Simulation summary

Formula	Space group	Case	Method	Remark	Result
(110)-oriented TaWO<sub>4</sub> surface	I4<sub>1</sub>md, No. 109	7.4 Å film	DFT (PBEsol)	-	average nearest-neighbor distance ⟨d<sub>NN</sub>⟩ 1.946 Å; slab thickness d between the centres of the outermost atoms 7.641 Å; minimum nearest-neighbour distance 1.875 Å
ordered InSe<sub>0.5</sub>S<sub>0.5</sub>	P-3m1, No. 164	-	HSE06@PBE	doubtful: the k-mesh, or the interpolation on it, may be too coarse	computed smallest valence-to-conduction band gap at the same k-point 1.223 eV